First-principles data

La21Fe8C12Bi7 (space group Fm-3m), (100) surface, ending in half a plane of C over La5Bi5 by r²SCAN → WF 3.10 eV
magnesium vanadium nitride Mg₂VN₃ (space group Cmc2₁, orthorhombic), dysprosium on the magnesium site by r²SCAN with HSE06 band edges (remark: further charges may be stable) → ZPL energy for hole capture by the 0 charge state 2.58 eV, relaxation energy for hole capture in charge state 0 0.45 eV, mean phonon energy of the q → q + 1 hole-capture transition with q = 0 82 meV, lower bound on the Huang–Rhys factor S for hole capture in charge state 0 5.5, classical barrier ΔEb for non-radiative hole capture in the 0 charge state 2.53 eV, peak photon energy emitted if hole capture by the 0 charge state is radiative 2.13 eV
Ti4C3N (space group R-3m), neutral N vacancy, N-rich by r²SCAN → defect formation energy 2.73 eV
Ga₂GeO₄(100) (space group Ama2, orthorhombic), outermost layer GeO, subsurface O, from the bulk band edges by r²SCAN → ionization potential 6.89 eV
GdFeO3-type monostrontium ruthenate(100), outermost layer 2 O, subsurface Sr by r²SCAN → WF 4.38 eV [measured: SrRuO3 (Pnma): work function 5.3 eV]
Ni-Ir compound Ni₃Ir₂ (space group R-3m, rhombohedral), (10-11) surface plane, outermost layer Ni, subsurface Ni and Ir and, on the other side, outermost layer Ni, subsurface Ir by r²SCAN → mean specific surface energy 2.61 J/m², mean tensile surface stress τ (in-plane average) 2.0 N/m
Hf2Mn3Fe (space group R-3m), Fe and Mn on each other's sites, charge: 0 by r²SCAN → swap energy ΔE_swap for two nearby atoms 0.04 eV
BaSrCuZn (space group R3m), (0001) surface, ending in Sr over CuZn by r²SCAN+rVV10 → WF 2.76 eV